Simulation summary

transition-state theory on optB88-vdW//r²SCAN+rVV10 (no better than guessing on published processes) run on Co(0001) fully covered with fcc-hollow H, versus an amorphous SiO2 surface carrying 4.1 OH per square nanometre, initial uptake of tricarbonyl(trimethylenemethane)ruthenium with no inhibitor, precursor partial pressure 10 Pa (remark: r2SCAN+rVV10 missed its lab check on sticking probabilities; first steps on ideal surfaces, not a film's selectivity; one patch of a glass that a learned potential made; the reference surface relaxed to a lower form; the slab has a lower form; this approach missed its lab check on selectivity; uptake on H-covered Co may be too low) finished: decimal logarithm of the uptake-rate ratio H-covered Co : SiO2 at 150 °C = -20.1